formula; system; method; remark; s-orbital spin population in the atom's PAW sphere [electrons]; p-projected spin density integrated over the atomic PAW sphere [electrons]; d-projected spin population within the atomic PAW sphere [electrons]
reduced-density amorphous InGaZnO4 (ρ = 5.24 g cm⁻³); "In atom (neighbours O at 2.07, 2.13, 2.15, 2.16 and 2.21 Å; nearest metal Ga at 3.18 Å; 4.75 Å from the defect) at an O vacancy (charge +1; the missing O was bonded to 2 Ga and 1 Zn; nearest metals Ga at 1.8 Å, Ga at 1.8 Å, Zn at 2.1 Å, Zn at 2.9 Å and Zn at 3.6 Å)"; HSE06 on r2SCAN geometries; "a learned potential made the glass; the structure isn't a minimum in HSE06; this form is never the stable one in HSE06"; 0.002; 0.001; 0.000